TiNbRu4Al2 [R-3m], neutral Ru on the Al site, 32-atom cell, from the pure elements
functional: PET-OMat-S (machine-learned potential)
formation energy: 2.59 eV

CrMnAs2 [Pmc21], (010) surface, 12.2 Å film
functional: DFT (PBEsol)
average nearest-neighbor distance: 2.350 Å
geometric slab thickness excluding atomic radii: 11.14 Å
shortest nearest-neighbor distance: 2.308 Å

Sr2HfSnO6(100) surface [I4/m], 5.8 Å film
functional: DFT (PBE)
theoretical minimum direct band gap: 2.952 eV

wurtzite aluminum antimonide(11-20) surface, 6.6 Å film
functional: PBE+D3(BJ)
remark: doubtful: it includes the strain energy of another functional's geometry
surface formation energy: 0.71 J/m2